Sc5Si2Sb (No. 140) by r²SCAN => incompressibility 86 GPa
C30H20Cd3N14S12 (No. 2) by r2SCAN+rVV10 => bulk-to-shear modulus ratio 2.16, speed of longitudinal sound waves 3.31 km/s, shear sound velocity 1.77 km/s, average speed of sound 1.98 km/s, Debye temperature θ_D 247 K, minimum lattice thermal conductivity 0.67 W/(m·K)
Pb2(SO4)F2 (C2/c) by r²SCAN => splitting of the top two valence bands 0.53 eV
Y3Cu4Zn4 (Immm) by r²SCAN => plasma energy 4.12 eV, rms Fermi velocity ⟨v_F²⟩^(1/2) 3.96 ×10⁵ m/s, ρ_0λ product 12.7 ×10⁻¹⁶ Ω m², plasma frequency along the direction where it is lowest 3.56 eV, ħω_p (max) 4.89 eV, resistivity scaling figure of merit ρλ for the best axis 9.07 ×10⁻¹⁶ Ω m²
RhIrZn2 (No. 8) by r²SCAN => shear elastic modulus 77.6 GPa, tensile modulus 206 GPa, Poisson ratio (ν) 0.33, ρ_calc 12.9 g/cm^3, K 200 GPa, A_U 0.25
Cu2Au6Al (P42/mnm) by r²SCAN => zz component of the Cu electric-field-gradient tensor in its principal axis system -0.62 ×10²¹ V/m², asymmetry parameter η of the Cu EFG tensor 0.47, absolute value of the nuclear quadrupole coupling constant of copper 3.30 MHz, max. NQR freq. (Cu) 1.71 MHz, zz component of the Al electric-field-gradient tensor in its principal axis system 0.84 ×10²¹ V/m², asymmetry parameter η of the Al EFG tensor 0.06
ZrFe3B2 (No. 191) by r²SCAN => shear elastic modulus 105 GPa, tensile modulus 266 GPa, Poisson ratio (ν) 0.26, ρ_calc 7.22 g/cm^3, K 187 GPa, A_U 0.35
C28H30MnN4O8 (P-1) by r2SCAN+rVV10 => VBM offset between the two spin channels 2.05 eV, onset of opposite-spin states above the bottom of the conduction band 0.03 eV